First-principles data

Crystal & Case & Method & Remark & net spin magnetic moment in charge state +1 [μ_B] & Length of the shortest bond formed by the C atom, with O, charge state +1 [Å] & IAO charge of the C atom, charge state +1 [e] & Largest local magnetic moment by Hirshfeld analysis, on C, charge state +1 [μ_B] \\
\hline
interstitially incorporated C close to where the SiO₂ film meets the 4H-SiC(11̄00) substrate & 1.0 Å into the amorphous SiO2 from interface 2, bonded to 1 C + 1 O at charge +2, bonded to 1 C + 1 O + 1 Si at charge -2 & HSE06 & one site in one model & 1 & 1.232 & 0.36 & 0.54 \\